{"compound": "Mg2 N4 Sb1 Sc1", "space_group": "#31", "method": "r²SCAN", "average electron effective mass [mₑ]": 0.47}
{"compound": "BeHg3S4", "space_group": "P-43m", "method": "HISS", "average electron effective mass [mₑ]": 0.17}
{"compound": "CsScMnI6", "space_group": "P312", "method": "GGA-PBEsol", "remark": "doubtful", "average electron effective mass [mₑ]": 3.07}
{"compound": "C₄H₅N₃O₂", "space_group": "#1", "method": "r2SCAN+D3(BJ)-ATM", "remark": "doubtful", "average electron effective mass [mₑ]": 2.70}
{"compound": "Al1 Br4 Hg1", "space_group": "#2", "method": "rev-vdW-DF2", "average electron effective mass [mₑ]": 1.11}
{"compound": "wolframite-type ScTaO₄", "system": "-2.4% [010] uniaxial strain", "method": "SCAN", "remark": "doubtful", "average electron effective mass [mₑ]": 1.97}
{"compound": "C6F2N4S2", "space_group": "P21/c", "system": "at 6 GPa", "method": "r2SCAN+D3(BJ)", "average electron effective mass [mₑ]": 1.04}
{"compound": "C₁₃H₆F₄O₄Te", "space_group": "#19", "method": "WC", "average electron effective mass [mₑ]": 4.04}